| formula | space group | functional | result |
|---|---|---|---|
| Cs4PbCl6 | R-3c | r2SCAN+rVV10 | conduction-band density-of-states effective mass 1.0 m₀; 300 K effective density of conduction-band states N<sub>C</sub> 2.6e+19 cm^-3; CB1–CB2 separation 0.26 eV; hole effective mass m<sub>h</sub>* 9.7 m₀; valence-band density-of-states effective mass 12 m₀; effective valence band density of states (300 K) 1e+21 cm^-3 |
| uranium ruthenium hydride (URuH<sub>6</sub>) | R-3m | r²SCAN | conduction-band density-of-states effective mass 5.9 m₀; 300 K effective density of conduction-band states N<sub>C</sub> 3.6e+20 cm^-3; spacing of the two lowest conduction bands in the spin channel of the CBM 0.16 eV; energy separation to the opposite-spin conduction band minimum 1.07 eV; hole effective mass m<sub>h</sub>* 3.6 m₀; valence-band density-of-states effective mass 5.3 m₀ |